Simulation summary

At the r2SCAN+rVV10 shifted to the HSE06 gap level, orthorhombic CsAgZnS2 (No. 67) shows a direct optical absorption onset E_onset at 1 μm⁻¹ of 3.46 eV, a calculated absorption onset relative to the band gap of 0.20 eV, a direct optical absorption onset E_onset at 10 μm⁻¹ of 4.03 eV, a linear absorption coefficient (direct transitions, 589 nm) of 0.00 per μm and an ideal solar cell efficiency η (thickness L = 0.5 μm, direct absorption) of 1.7 %.

At the r2SCAN shifted to the HSE06 gap level, UTiO5 (C2/c) shows a direct optical absorption onset E_onset at 1 μm⁻¹ of 3.61 eV, a calculated absorption onset relative to the band gap of 0.08 eV, a direct optical absorption onset E_onset at 10 μm⁻¹ of 3.76 eV, a linear absorption coefficient (direct transitions, 589 nm) of 0.00 per μm and an ideal solar cell efficiency η (thickness L = 0.5 μm, direct absorption) of 0.9 %.

At the r2SCAN+rVV10 shifted to the HSE06 gap level, triclinic Sc(NH3)2Br3 (No. 2) shows a direct optical absorption onset E_onset at 1 μm⁻¹ of 4.77 eV, a calculated absorption onset relative to the band gap of 0.20 eV, a direct optical absorption onset E_onset at 10 μm⁻¹ of 4.91 eV, a linear absorption coefficient (direct transitions, 589 nm) of 0.00 per μm and an ideal solar cell efficiency η (thickness L = 0.5 μm, direct absorption) of 0.0 %.

At the r2SCAN+rVV10 shifted to the HSE06 gap level, triclinic C12H20N6O2 (No. 2) shows a direct optical absorption onset E_onset at 1 μm⁻¹ of 5.71 eV, a calculated absorption onset relative to the band gap of 0.13 eV, a direct optical absorption onset E_onset at 10 μm⁻¹ of 6.04 eV, a linear absorption coefficient (direct transitions, 589 nm) of 0.00 per μm and an ideal solar cell efficiency η (thickness L = 0.5 μm, direct absorption) of 0.0 %.

At the r2SCAN+rVV10 shifted to the HSE06 gap level, triclinic HgNpCl3 (No. 2) shows a direct optical absorption onset E_onset at 1 μm⁻¹ of 2.95 eV, a calculated absorption onset relative to the band gap of 0.11 eV, a direct optical absorption onset E_onset at 10 μm⁻¹ of 3.77 eV, a linear absorption coefficient (direct transitions, 589 nm) of 0.00 per μm and an ideal solar cell efficiency η (thickness L = 0.5 μm, direct absorption) of 4.9 %.

At the r2SCAN+U shifted to the HSE06 gap level, monoclinic Na2VF6 (No. 12) shows a direct optical absorption onset E_onset at 1 μm⁻¹ of 3.46 eV, a calculated absorption onset relative to the band gap of 0.18 eV, a direct optical absorption onset E_onset at 10 μm⁻¹ of 6.08 eV, a linear absorption coefficient (direct transitions, 589 nm) of 0.00 per μm and an ideal solar cell efficiency η (thickness L = 0.5 μm, direct absorption) of 0.6 %.

At the r2SCAN+rVV10 shifted to the HSE06 gap level, trigonal FrK2I3 (No. 164) shows a direct optical absorption onset E_onset at 1 μm⁻¹ of 4.72 eV, a calculated absorption onset relative to the band gap of 0.04 eV, a direct optical absorption onset E_onset at 10 μm⁻¹ of 5.55 eV, a linear absorption coefficient (direct transitions, 589 nm) of 0.00 per μm and an ideal solar cell efficiency η (thickness L = 0.5 μm, direct absorption) of 0.0 %.

At the r2SCAN+U shifted to the HSE06 gap level, AcUHfO6 (P-31c) shows a direct optical absorption onset E_onset at 1 μm⁻¹ of 4.05 eV, a calculated absorption onset relative to the band gap of 0.19 eV, a direct optical absorption onset E_onset at 10 μm⁻¹ of 5.63 eV, a linear absorption coefficient (direct transitions, 589 nm) of 0.00 per μm and an ideal solar cell efficiency η (thickness L = 0.5 μm, direct absorption) of 0.0 %.

According to r2SCAN shifted to the HSE06 gap, trigonal KTlZnF6 (No. 163) has a direct optical absorption onset E_onset at 1 μm⁻¹ of 5.68 eV, a calculated absorption onset relative to the band gap of 0.54 eV, a direct optical absorption onset E_onset at 10 μm⁻¹ of 6.74 eV, a linear absorption coefficient (direct transitions, 589 nm) of 0.00 per μm and an ideal solar cell efficiency η (thickness L = 0.5 μm, direct absorption) of 0.0 %.

According to r2SCAN+rVV10 shifted to the HSE06 gap, monoclinic C5H8BrCuF2NO2 (No. 11) has a direct optical absorption onset E_onset at 1 μm⁻¹ of 4.01 eV, a calculated absorption onset relative to the band gap of 0.00 eV, a direct optical absorption onset E_onset at 10 μm⁻¹ of 4.03 eV, a linear absorption coefficient (direct transitions, 589 nm) of 0.00 per μm and an ideal solar cell efficiency η (thickness L = 0.5 μm, direct absorption) of 0.0 %.

At the r2SCAN shifted to the HSE06 gap level, tetragonal SrAgF4 (No. 88) shows a direct optical absorption onset E_onset at 1 μm⁻¹ of 3.13 eV, a calculated absorption onset relative to the band gap of 0.13 eV, a direct optical absorption onset E_onset at 10 μm⁻¹ of 3.13 eV, a linear absorption coefficient (direct transitions, 589 nm) of 0.00 per μm and an ideal solar cell efficiency η (thickness L = 0.5 μm, direct absorption) of 0.8 %.

At the r2SCAN shifted to the HSE06 gap level, Ca(AsF6)(BF4) (Pnma) shows a direct optical absorption onset E_onset at 1 μm⁻¹ of 8.60 eV, a calculated absorption onset relative to the band gap of 0.66 eV, a direct optical absorption onset E_onset at 10 μm⁻¹ of 9.03 eV, a linear absorption coefficient (direct transitions, 589 nm) of 0.00 per μm and an ideal solar cell efficiency η (thickness L = 0.5 μm, direct absorption) of 0.0 %.

According to r2SCAN+U shifted to the HSE06 gap, trigonal Cs3TlCo2F8 (No. 164) has a direct optical absorption onset E_onset at 1 μm⁻¹ of 5.15 eV, a calculated absorption onset relative to the band gap of 0.06 eV, a direct optical absorption onset E_onset at 10 μm⁻¹ of 5.79 eV, a linear absorption coefficient (direct transitions, 589 nm) of 0.00 per μm and an ideal solar cell efficiency η (thickness L = 0.5 μm, direct absorption) of 0.0 %.

According to r2SCAN shifted to the HSE06 gap, Na2Zn(OH)4 (P21/c) has a direct optical absorption onset E_onset at 1 μm⁻¹ of 5.25 eV, a calculated absorption onset relative to the band gap of 0.04 eV, a direct optical absorption onset E_onset at 10 μm⁻¹ of 5.95 eV, a linear absorption coefficient (direct transitions, 589 nm) of 0.00 per μm and an ideal solar cell efficiency η (thickness L = 0.5 μm, direct absorption) of 0.0 %.

According to r2SCAN+rVV10 shifted to the HSE06 gap, tetragonal CsKCaCl4 (No. 107) has a direct optical absorption onset E_onset at 1 μm⁻¹ of 6.45 eV, a calculated absorption onset relative to the band gap of 0.14 eV, a direct optical absorption onset E_onset at 10 μm⁻¹ of 7.19 eV, a linear absorption coefficient (direct transitions, 589 nm) of 0.00 per μm and an ideal solar cell efficiency η (thickness L = 0.5 μm, direct absorption) of 0.0 %.

At the r2SCAN+rVV10 shifted to the HSE06 gap level, monoclinic C19H17BrO2 (No. 4) shows a direct optical absorption onset E_onset at 1 μm⁻¹ of 4.18 eV, a calculated absorption onset relative to the band gap of 0.04 eV, a direct optical absorption onset E_onset at 10 μm⁻¹ of 4.19 eV, a linear absorption coefficient (direct transitions, 589 nm) of 0.00 per μm and an ideal solar cell efficiency η (thickness L = 0.5 μm, direct absorption) of 0.0 %.

At the r2SCAN shifted to the HSE06 gap level, monoclinic BaIn2(P2O7)2 (No. 15) shows a direct optical absorption onset E_onset at 1 μm⁻¹ of 6.90 eV, a calculated absorption onset relative to the band gap of 0.70 eV, a direct optical absorption onset E_onset at 10 μm⁻¹ of 7.58 eV, a linear absorption coefficient (direct transitions, 589 nm) of 0.00 per μm and an ideal solar cell efficiency η (thickness L = 0.5 μm, direct absorption) of 0.0 %.

At the r2SCAN+rVV10 shifted to the HSE06 gap level, orthorhombic CuC2O4·3H2O (No. 54) shows a direct optical absorption onset E_onset at 1 μm⁻¹ of 3.91 eV, a calculated absorption onset relative to the band gap of 0.01 eV, a direct optical absorption onset E_onset at 10 μm⁻¹ of 3.92 eV, a linear absorption coefficient (direct transitions, 589 nm) of 0.00 per μm and an ideal solar cell efficiency η (thickness L = 0.5 μm, direct absorption) of 0.1 %.

According to r2SCAN+U shifted to the HSE06 gap, monoclinic NaMn2Mo2O10H3 (No. 12) has a direct optical absorption onset E_onset at 1 μm⁻¹ of 3.51 eV, a calculated absorption onset relative to the band gap of 0.02 eV, a direct optical absorption onset E_onset at 10 μm⁻¹ of 3.77 eV, a linear absorption coefficient (direct transitions, 589 nm) of 0.00 per μm and an ideal solar cell efficiency η (thickness L = 0.5 μm, direct absorption) of 1.2 %.

At the r2SCAN shifted to the HSE06 gap level, hexagonal KZn4SbO7 (No. 186) shows a direct optical absorption onset E_onset at 1 μm⁻¹ of 2.91 eV, a calculated absorption onset relative to the band gap of 0.03 eV, a direct optical absorption onset E_onset at 10 μm⁻¹ of 3.91 eV, a linear absorption coefficient (direct transitions, 589 nm) of 0.00 per μm and an ideal solar cell efficiency η (thickness L = 0.5 μm, direct absorption) of 5.5 %.

According to r2SCAN+U shifted to the HSE06 gap, monoclinic CaFeF5 (No. 15) has a direct optical absorption onset E_onset at 1 μm⁻¹ of 5.75 eV, a calculated absorption onset relative to the band gap of 0.77 eV, a direct optical absorption onset E_onset at 10 μm⁻¹ of 6.18 eV, a linear absorption coefficient (direct transitions, 589 nm) of 0.00 per μm and an ideal solar cell efficiency η (thickness L = 0.5 μm, direct absorption) of 0.0 %.

At the r2SCAN+rVV10 shifted to the HSE06 gap level, C9H22ClNO6 (P-1) shows a direct optical absorption onset E_onset at 1 μm⁻¹ of 7.60 eV, a calculated absorption onset relative to the band gap of 0.17 eV, a direct optical absorption onset E_onset at 10 μm⁻¹ of 8.14 eV, a linear absorption coefficient (direct transitions, 589 nm) of 0.00 per μm and an ideal solar cell efficiency η (thickness L = 0.5 μm, direct absorption) of 0.0 %.

According to r2SCAN+rVV10 shifted to the HSE06 gap, triclinic Cs(C2HO4)(C2H2O4)·2H2O (No. 2) has a direct optical absorption onset E_onset at 1 μm⁻¹ of 5.14 eV, a calculated absorption onset relative to the band gap of 0.27 eV, a direct optical absorption onset E_onset at 10 μm⁻¹ of 6.35 eV, a linear absorption coefficient (direct transitions, 589 nm) of 0.00 per μm and an ideal solar cell efficiency η (thickness L = 0.5 μm, direct absorption) of 0.0 %.

According to r2SCAN+rVV10 shifted to the HSE06 gap, orthorhombic CsErSiS4 (No. 19) (remark: 4f levels left out) has a direct optical absorption onset E_onset at 1 μm⁻¹ of 4.22 eV, a calculated absorption onset relative to the band gap of 0.26 eV, a direct optical absorption onset E_onset at 10 μm⁻¹ of 4.61 eV, a linear absorption coefficient (direct transitions, 589 nm) of 0.00 per μm and an ideal solar cell efficiency η (thickness L = 0.5 μm, direct absorption) of 0.0 %.

At the r2SCAN+rVV10 shifted to the HSE06 gap level, orthorhombic Fr2MnSe2 (No. 72) shows a direct optical absorption onset E_onset at 1 μm⁻¹ of 2.96 eV, a calculated absorption onset relative to the band gap of 0.29 eV, a direct optical absorption onset E_onset at 10 μm⁻¹ of 3.58 eV, a linear absorption coefficient (direct transitions, 589 nm) of 0.00 per μm and an ideal solar cell efficiency η (thickness L = 0.5 μm, direct absorption) of 4.5 %.

According to r2SCAN+rVV10 shifted to the HSE06 gap, Cs2NaBiCl6 (R-3) has a direct optical absorption onset E_onset at 1 μm⁻¹ of 4.87 eV, a calculated absorption onset relative to the band gap of 0.17 eV, a direct optical absorption onset E_onset at 10 μm⁻¹ of 4.98 eV, a linear absorption coefficient (direct transitions, 589 nm) of 0.00 per μm and an ideal solar cell efficiency η (thickness L = 0.5 μm, direct absorption) of 0.0 %.

According to r2SCAN shifted to the HSE06 gap, monoclinic SrBe6ON4 (No. 15) has a direct optical absorption onset E_onset at 1 μm⁻¹ of 5.30 eV, a calculated absorption onset relative to the band gap of 0.78 eV, a direct optical absorption onset E_onset at 10 μm⁻¹ of 5.92 eV, a linear absorption coefficient (direct transitions, 589 nm) of 0.00 per μm and an ideal solar cell efficiency η (thickness L = 0.5 μm, direct absorption) of 0.0 %.

At the r2SCAN+U shifted to the HSE06 gap level, NaCeMgBr6 (P-31c) shows a direct optical absorption onset E_onset at 1 μm⁻¹ of 6.08 eV, a calculated absorption onset relative to the band gap of 1.25 eV, a direct optical absorption onset E_onset at 10 μm⁻¹ of 7.03 eV, a linear absorption coefficient (direct transitions, 589 nm) of 0.00 per μm and an ideal solar cell efficiency η (thickness L = 0.5 μm, direct absorption) of 0.0 %.

At the r2SCAN+U+rVV10 shifted to the HSE06 gap level, rhombohedral K2MgMnCl6 (No. 166) shows a direct optical absorption onset E_onset at 1 μm⁻¹ of 6.04 eV, a calculated absorption onset relative to the band gap of 0.74 eV, a direct optical absorption onset E_onset at 10 μm⁻¹ of 6.62 eV, a linear absorption coefficient (direct transitions, 589 nm) of 0.00 per μm and an ideal solar cell efficiency η (thickness L = 0.5 μm, direct absorption) of 0.0 %.

At the r2SCAN shifted to the HSE06 gap level, rhombohedral Ba7Pt(BO3)6 (No. 148) shows a direct optical absorption onset E_onset at 1 μm⁻¹ of 4.31 eV, a calculated absorption onset relative to the band gap of 0.01 eV, a direct optical absorption onset E_onset at 10 μm⁻¹ of 4.35 eV, a linear absorption coefficient (direct transitions, 589 nm) of 0.00 per μm and an ideal solar cell efficiency η (thickness L = 0.5 μm, direct absorption) of 0.0 %.

At the r2SCAN shifted to the HSE06 gap level, trigonal Rb3K(SeO3)2 (No. 164) shows a direct optical absorption onset E_onset at 1 μm⁻¹ of 5.86 eV, a calculated absorption onset relative to the band gap of 0.21 eV, a direct optical absorption onset E_onset at 10 μm⁻¹ of 5.90 eV, a linear absorption coefficient (direct transitions, 589 nm) of 0.00 per μm and an ideal solar cell efficiency η (thickness L = 0.5 μm, direct absorption) of 0.0 %.

At the r2SCAN+U shifted to the HSE06 gap level, trigonal AcFeTeO6 (No. 163) shows a direct optical absorption onset E_onset at 1 μm⁻¹ of 3.83 eV, a calculated absorption onset relative to the band gap of 0.09 eV, a direct optical absorption onset E_onset at 10 μm⁻¹ of 4.85 eV, a linear absorption coefficient (direct transitions, 589 nm) of 0.00 per μm and an ideal solar cell efficiency η (thickness L = 0.5 μm, direct absorption) of 0.1 %.